Simulation summary

According to DFT-r2SCAN, the (100) surface of MgHg4Te5 [I-4m2] has an E$_{surf}$ of 0.20 J/m².
According to DFT-r2SCAN, the (101) surface of ZnIn2Se4 [I-4] has an E$_{surf}$ of 0.55 J/m².
According to DFT-r2SCAN, the (101) surface of Nb2B3 [Cmcm] has an E$_{surf}$ of 2.71 J/m².
At the DFT-r2SCAN level, the (0 0 1) facet of tetragonal Pb$_2$Pd$_2$K [No. 139] (remark: perhaps lowered by a distortion) shows an E$_{surf}$ of 0.41 J/m².
At the DFT-r2SCAN level, the (4 0 1) facet of B-type Lu$_2$O$_3$ shows an E$_{surf}$ of 1.17 J/m².
At the r2SCAN+rVV10 level, the (1 0 0) facet of cubic RhSbS [No. 198] shows an E$_{surf}$ of 1.30 J/m².
According to DFT-r2SCAN, the (0 0 1) facet of tetragonal CdCuAgSiS$_4$ [No. 82] has an E$_{surf}$ of 0.35 J/m².
At the r2SCAN+rVV10 level, the (1-20) surface of TlTeS [P1] shows an E$_{surf}$ of 0.33 J/m².
According to DFT-r2SCAN, the (11-20) surface of LaAgTe2 [P3m1] has an E$_{surf}$ of 0.46 J/m².
At the DFT-r2SCAN level, the (1 1 0) facet of spinel Cr$_2$MnS$_4$ shows an E$_{surf}$ of 1.04 J/m².
At the DFT-r2SCAN level, the (10$\bar{1}$4) facet of rhombohedral Sc$_5$N$_4$ [No. 166] shows an E$_{surf}$ of 1.83 J/m².
According to DFT-PBEsol, a (112)-oriented B2 C2 Dy1 surface [P4/mbm] has an E$_{surf}$ of 2.00 J/m².